Simulation summary

Crystal  System  Theory  Remark  Energy with respect to bulk rutile (P42/mnm) and gas-phase HF at 0 K [meV per cation]  Relative energy of the corresponding bulk phase (bulk rutile, P42/mnm, taken as zero) [meV per cation]
isolated slab of 6 cation layers cleaved from bulk brookite TiO2 parallel to (010)  Miller indices referred to a 9.2 × 5.4 × 5.1 Å cell, 2 HF adsorbed per 47 Å² surface cell on each side  PBEsol on r²SCAN+rVV10 geometries  not checked against measurements; these methods wrongly put other TiO2 phases below rutile  -43.5  -41.9